First-principles data

DFT (PBEsol) gives hexagonal Ti3IrAgIn3 intermetallic (space group P-6) a bulk modulus of 116 GPa.